Simulation summary

Within r2SCAN with HSE06 band edges, the germanium(110)/molybdenum mononitride interface (remark: this method failed a lab check: a barrier's change between two nitrides or other such compounds on Si or Ge) is found to have an Ec − EF at the interface of 0.625 eV and an EF − Ev at the interface of 0.0277 eV.

CaAg(010) [Cmcm] on a potassium azide (100) [I4/mcm] substrate was studied in r2SCAN+rVV10 (remark: this method failed a lab check: work of separation), where its W_sep equals 0.541 J/m².

Within r2SCAN+rVV10 with HSE06 band edges, lithium fluoride (100) [Fm3̄m] on a barium oxide (100) [Fm3̄m] substrate is found to have a valence band offset ΔEv (positive if lower in BaO) of -4.24 eV and a conduction band offset ΔEc (positive if lower in BaO) of 4.38 eV.

Within r2SCAN+rVV10, Fm-3m Ag(111) on P21 HfZrO4(102) [ferroelectric hafnia (210)] is found to have a shortest nearest-neighbour distance across the interface of 2.40 Å and an interfacial dipole of 0.425 eV.

magnesium tungstate (010) [P2/c] on a titanium dioxide (100) [P4₂/mnm] substrate was studied in r2SCAN+rVV10, where its W_sep equals 0.426 J/m², its shortest nearest-neighbour distance across the interface equals 2.05 Å and its interfacial dipole equals -0.506 eV.

ZrRu(110) [Pm3̄m] on a calcium stannate (101̄4) [R3̄] substrate was studied in r2SCAN+rVV10, where its shortest nearest-neighbour distance across the interface equals 2.11 Å and its interfacial dipole equals 0.969 eV.

Within r2SCAN+rVV10 with HSE06 band edges, a titanium trialuminide (001) [I4/mmm]/calcium titanate (010) [Pnma] stack (remark: this method failed a lab check: a barrier's change between two metals on one substrate) is found to have an Ec − EF at the interface of 0.269 eV and an EF − Ev at the interface of 3.66 eV.

the Ni(C) alloy at 650 K was studied in DFT-r2SCAN, where its segregation free energy at grain boundaries (ΔF_seg) equals -0.683 eV, its segregation energy at the most favourable site equals -0.882 eV and its lattice volume expansion per solute atom equals 7.17 Å^3.

Within r2SCAN+rVV10 with HSE06 band edges, potassium lanthanum sulfide (0001) [R3̄m] on a KNdS₂(0001) [R3̄m] substrate, coincidence cell 3 (remark: 4f levels left out) is found to have a valence band offset ΔEv (positive if lower in KNdS₂) of -0.124 eV and a conduction band offset ΔEc (positive if lower in KNdS₂) of 0.249 eV.

Zn(C3H2O2N3)(HCO2) (space group Pca21) was studied in DFT-r2SCAN, where its net magnetic moment μ equals 0.0 μB per atom.

yttrium monoselenide (100) [Fm3̄m] on a gallium antimonide (110) [F4̄3m] substrate, coincidence cell 2 was studied in r2SCAN+rVV10 (remark: this method failed a lab check: work of separation), where its W_sep equals 0.960 J/m².

lead fluoride (111) [Fm3̄m] on a strontium fluoride (111) [Fm3̄m] substrate was studied in r2SCAN+rVV10 with HSE06 band edges, where its valence band offset ΔEv (positive if lower in SrF₂) equals 2.35 eV and its conduction band offset ΔEc (positive if lower in SrF₂) equals -1.29 eV.

magnesium niobate (100) [Pbcn] on a HZO(102) [P2₁] [ferroelectric hafnia (210)] substrate was studied in r2SCAN+rVV10, where its W_sep equals 2.13 J/m², its shortest nearest-neighbour distance across the interface equals 1.95 Å and its interfacial dipole equals -1.38 eV.

monolayer SrFI stacked on monolayer molybdenum trioxide was studied in HSE06 with r2SCAN's spin-orbit shift (remark: unreliable, as it has next to no gap), where its calculated Eg(MoO₃) equals 3.04 eV and its calculated Eg(SrFI) equals 5.42 eV.

Within r2SCAN+rVV10, single-layer germanium monosulfide supported on molybdenum(100) (remark: the sheet didn't stay whole) is found to have a Wad (unrelaxed) of 4.85 J/m², an interface distance d of 1.55 Å, a contact work function of 3.91 eV and a change in E_vac after adding the 2D layer of 0.337 eV.

Within r2SCAN+rVV10 with HSE06 band edges, copper aluminum disulfide (101) [I4̄2d] on a molybdenum ditelluride (0001) [P6₃/mmc] substrate is found to have a valence band offset ΔEv (positive if lower in MoTe₂) of -0.950 eV and a conduction band offset ΔEc (positive if lower in MoTe₂) of 0.977 eV.